AlH⁻ + Br dissociation channel of electron attachment to an isolated AlHBr molecule by ωB97M-V//ωB97X-D3(BJ) (remark: not checked against measurements) => 0 K thermochemical limit for the reaction 2.72 eV
alpha-Al2O3 (R-3c), C on O's site, charge -2, C1 symmetry, local vibrational mode: the 2nd highest of 2 by PBEsol at r²SCAN's lattice (remark: its lab check passed, but had no case like this; may lie within the host's longitudinal optical band) => harmonic wavenumber 894 cm^-1
amorphous SiOCN with 11% H (modelled as Si40O40N18C10H14), reaction Si-N + NH3 → Si-NH2 + H-N of one molecule with one Si-N bond, at one 1.77 Å bond picked as typical, with the attacked Si bonded to 1 O and 3 N, and the leaving N to 3 Si at angles of 119° and 122° to the bond by PBE0-D3(BJ) on r²SCAN+rVV10 geometries (remark: the glass is a bond-switching model; the highest of 2 saddles) => computed Γ-point band gap of the cell at the transition state 6.05 eV
clean (111) surface of copper, HfCl4 adsorbed on a full inhibitor layer of benzenethiol (bound by PhSH → C6H5S* + ½ H2; 5.4 per nm²), less one molecule per cell,, 10 Pa gas pressure, 1.48 nm² cell by transition-state theory on rev-vdW-DF2//r²SCAN+rVV10 (remark: not checked against measurements; with estimated vibrations) => log10 of the equilibrium fractional coverage by the intact molecule at 250 °C, ignoring reactions -10.6
amorphous TiO2 with 4.1 OH per nm², MoO2Cl2 adsorbed on a full inhibitor layer of acetylacetone (enol) (bound by Hacac + OH* → C5H7O2* + H2O; 2.0 per nm²), less one molecule per cell,, 1.46 nm² cell, gas at 10 Pa by transition-state theory on r²SCAN+rVV10 (remark: not checked against measurements; a better pose may have been missed; one patch of a glass that a learned potential made; with estimated vibrations) => log10 of the equilibrium fractional coverage by the intact molecule at 400 °C, ignoring reactions -4.6
the reaction Ru(tmm)(CO)3* → Ru(CH2C(CH)CH2)(CO)3* + H* on Ru(0001) precovered with 3.1 tmm per nm², 1.59 nm² cell, tmm: trimethylenemethane by rev-vdW-DF2 (remark: this method missed its lab check on clean surfaces' barriers; it binds differently on the clean surface) => transition-state destabilisation relative to the clean surface, both energies referenced to the gas (positive = less stable) 3.62 eV
gaseous AlH(OH2), name: aquahydridoaluminium by ωB97M-V//ωB97X-D3(BJ) (remark: not checked against measurements; a structure keeps a stray imaginary mode) => IP_vert 7.10 eV, adiabatic ionization energy 6.88 eV, electron affinity (adiabatic, anion in loosely held pieces) 0.08 eV
adsorbed AlCl3 on Al/Rh-terminated RhAl(110) by detailed balance with unit sticking on r²SCAN+rVV10//rev-vdW-DF2 (remark: the same calculation in rev-vdW-DF2 missed its lab check on binding energies) => log10 k_des (s⁻¹) at 200 °C -5.7, log10 k_des (s⁻¹) at 300 °C -1.9, log10 k_des (s⁻¹) at 400 °C 0.7